Calculated properties

| crystal | symmetry | functional | result |
|---|---|---|---|
| BS | P-3m1, no. 164 | r2SCAN+D3(BJ) | elastic constant C33 35.57 GPa; elastic constant C44 6.68 GPa; Voigt-Reuss-Hill Poisson ratio ν_VRH 0.208 |
| GaGeSiY | P4/mmm, no. 123 | r2SCAN meta-GGA | volume 19.0 Å3/atom |